Formula; Symmetry; System; Method; Remark; Hole mass (harmonic mean over directions) [m_e]
monoclinic RhClI₂; C2/m, no. 12; two-dimensional crystal, 1 layer; HSE06+D3; doubtful; 4.333